First-principles data

compound & space group & method & result \\
\hline
rosiaite-type SrSb2O6 & - & AFQMC on cohesion (against r2SCAN) & AFQMC correction to the cohesive energy -0.04 eV per atom \\
Rb2VO3 & Cmce & hybrid DFT (HSE06) & cell volume per atom 19.8 Å^3/atom \\